Calculated properties

covellite CuS (space group P63/mmc) by the RPA on a reaction (on r2SCAN's orbitals, with some energies from r2SCAN+rVV10) (remark: from its rivals) -> mean voltage with Li down to 0.05 V by the RPA 2.06 V
O8W3 (space group Cmmm) by the RPA on a reaction (on r2SCAN's orbitals, with some energies from r2SCAN) (remark: from its rivals) -> mean voltage with Li down to 0.05 V by the RPA 1.61 V
WC-type SeZr by the RPA on a reaction (on r2SCAN's orbitals) -> mean voltage with Li down to 0.05 V by the RPA 0.62 V
ordered Zr0.5Ti0.5Se2 (space group P2/m) by the RPA on a reaction (on r2SCAN's orbitals, with some energies from r2SCAN+rVV10) (remark: from its rivals) -> mean voltage with Li down to 0.05 V by the RPA 1.17 V
CuTi5S10 (space group P-1) by the RPA on a reaction (on r2SCAN's orbitals, with some energies from r2SCAN) (remark: from its rivals) -> mean voltage with Li down to 0.05 V by the RPA 1.25 V
FeMnP2 (space group P21/m), reaction: anode_Li by the RPA on a reaction (on r2SCAN's orbitals, with some energies from r2SCAN) (remark: from its rivals) -> mean voltage with Li down to 0.05 V by the RPA 0.74 V